Simulation summary

Ba-doped polar orthorhombic Hf0.25Zr0.75O2 (Pca2₁) with Ba on 6.25% of cation sites and charge-compensating vacancies on 3.12% of O sites, fully relaxed, one Zr23Hf7Ba2O62 SQS, lowest unconstrained polarization switching pathway found for 32 f.u. by DFT (r2SCAN) (remark: not checked against measurements) -> switching barrier E_b 27.4 meV per formula unit